Computed values

- KAgO in No. 139: WC calculated electronic band gap 1.57 eV